Calculated properties

1. RbNa$_2$Au$_3$Bi$_2$ (R$\bar{3}$m): DFT (PBEsol) unit-cell edge length a 5.820 Å, cell parameter along the c axis 22.12 Å, D$_{calc}$ 8.753 g cm⁻³, mean nearest-neighbor separation 2.994 Å, average distance from Bi to its 3 nearest neighbors 2.794 Å
2. C15 TaCo2 (Fd-3m), Ti substituting for Co, 1 in 16: DFT (r2SCAN) unit-cell edge length a 6.801 Å, ⟨d⟩ from the doped site to its 6 NNs 2.425 Å, atomic volume change ΔΩ/Ω$_0$ 2.006 %
3. Pb$_3$Sn$_3$S$_4$Se$_2$ (P$\bar{1}$): DFT (r2SCAN) unit-cell edge length a 4.216 Å, b-axis lattice constant 8.441 Å, cell parameter along the c axis 9.436 Å
4. MgCdSSe (Cm): DFT (r2SCAN) unit-cell edge length a 13.84 Å, b-axis lattice constant 4.181 Å, cell parameter along the c axis 11.79 Å
5. NiB$_2$VO$_6$ (R$\bar{3}$): DFT (PBEsol) (remark: not the ground state) unit-cell edge length a 4.575 Å, cell parameter along the c axis 14.13 Å
6. Y$_3$Sc$_4$N$_7$ (I4mm), Sc-site Zr (site 1 of 4), 5% Zr substitution: DFT (r2SCAN) unit-cell edge length a 3.324 Å, cell parameter along the c axis 32.68 Å, ⟨d⟩ from the doped site to its 6 NNs 2.293 Å, atomic volume change ΔΩ/Ω$_0$ -0.005 %
7. SnGe$_6$Si (Pm): DFT (r2SCAN) unit-cell edge length a 7.059 Å, b-axis lattice constant 4.062 Å, cell parameter along the c axis 7.073 Å
8. Cd$_3$SnTe$_4$ (I$\bar{4}$2m): DFT (r2SCAN) unit-cell edge length a 6.730 Å, cell parameter along the c axis 13.40 Å
9. Cu$_3$Ga$_3$SiSe$_8$ (P$\bar{4}$), Cu-site Ag (site 2 of 2), 1/6 substitution: DFT (r2SCAN) unit-cell edge length a 5.660 Å, cell parameter along the c axis 10.70 Å, ⟨d⟩ from the doped site to its 4 NNs 2.590 Å, atomic volume change ΔΩ/Ω$_0$ 1.911 %
10. Zr$_2$Ti$_3$C$_5$ (R$\bar{3}$m): DFT (r2SCAN) unit-cell edge length a 3.181 Å, cell parameter along the c axis 38.77 Å
11. In$_5$Ga$_3$Se$_8$ (Pm), Se-site S (site 8 of 8), 6.25% S substitution: r²SCAN+D3(BJ) (remark: doubtful: differences from other cells or methods may come from unequal k-meshes, smearings or other settings) unit-cell edge length a 6.775 Å, b-axis lattice constant 3.905 Å, cell parameter along the c axis 16.59 Å, atomic volume change ΔΩ/Ω$_0$ -0.656 %
12. CaPtGe (P$\bar{6}$2m): DFT (r2SCAN) unit-cell edge length a 7.082 Å, cell parameter along the c axis 4.032 Å, D$_{calc}$ 8.756 g cm⁻³, mean nearest-neighbor separation 2.765 Å, minimum atomic pair distance r$_{min}$ 2.683 Å
13. WC-type HfS (P-6m2), Br substituting for S, 1 in 18: DFT (r2SCAN) unit-cell edge length a 3.401 Å, cell parameter along the c axis 3.446 Å, ⟨d⟩ from the doped site to its 6 NNs 2.688 Å, atomic volume change ΔΩ/Ω$_0$ 0.786 %
14. Y$_2$Sc$_4$InN$_7$ (R$\bar{3}$m): DFT (r2SCAN) unit-cell edge length a 3.290 Å, cell parameter along the c axis 55.88 Å
15. K$_2$CrOF$_5$ (C2/c): DFT (r2SCAN) unit-cell edge length a 8.470 Å, b-axis lattice constant 7.780 Å, cell parameter along the c axis 8.190 Å
16. In$_2$MnZnF$_6$ (Fm$\bar{3}$m), Mn-site Sb, 1/4 substitution: DFT (r2SCAN) unit-cell edge length a 8.445 Å, ⟨d⟩ from the doped site to its 6 NNs 2.229 Å, atomic volume change ΔΩ/Ω$_0$ 3.601 %
17. Sr$_2$Pd$_3$CuZn$_4$ (P$\bar{4}$m2), Zn-site Al (site 1 of 3), 25% Al substitution: DFT (r2SCAN) unit-cell edge length a 4.374 Å, cell parameter along the c axis 10.24 Å, ⟨d⟩ from the doped site to its 4 NNs 2.544 Å, atomic volume change ΔΩ/Ω$_0$ 0.734 %
18. Y2Cu2Ge (C2/m): DFT (r2SCAN) unit-cell edge length a 4.138 Å, b-axis lattice constant 13.18 Å, cell parameter along the c axis 3.600 Å, D$_{calc}$ 6.384 g cm⁻³, mean nearest-neighbor separation 2.676 Å, average distance from Ge to its 2 nearest neighbors 2.625 Å
19. AgInGeS4 (I-4), Sn atom occupying an In lattice site, 1 in 5: DFT (r2SCAN) unit-cell edge length a 5.932 Å, cell parameter along the c axis 9.991 Å, ⟨d⟩ from the doped site to its 4 NNs 2.606 Å, atomic volume change ΔΩ/Ω$_0$ 1.132 %
20. Nb3GaC2 (P63/mmc), Zn substituting for Ga, 1 in 8: DFT (r2SCAN) unit-cell edge length a 3.126 Å, cell parameter along the c axis 18.94 Å, ⟨d⟩ from the doped site to its 12 NNs 2.984 Å, atomic volume change ΔΩ/Ω$_0$ 0.125 %
21. Hg$_3$AsS$_4$Cl (P6$_3$mc): hybrid DFT (HSE06) unit-cell edge length a 7.491 Å, cell parameter along the c axis 9.808 Å [measured: a = 7.451, c = 9.003 Å (hexagonal)]
22. CaAg$_2$In$_2$ (Fmmm): DFT (PBEsol) unit-cell edge length a 6.084 Å, b-axis lattice constant 6.102 Å, cell parameter along the c axis 25.03 Å
23. Bi$_2$O$_2$BrI, 2D slab: DFT (r2SCAN) unit-cell edge length a 3.960 Å, out-of-plane distance between the outermost atoms 5.933 Å
24. TiSn$_3$S$_8$ (C2/m), Sn-site Cr (site 1 of 2), 1/6 substitution: r²SCAN+rVV10 unit-cell edge length a 23.69 Å, b-axis lattice constant 3.591 Å, cell parameter along the c axis 6.242 Å, ⟨d⟩ from the doped site to its 6 NNs 2.434 Å, atomic volume change ΔΩ/Ω$_0$ -4.014 %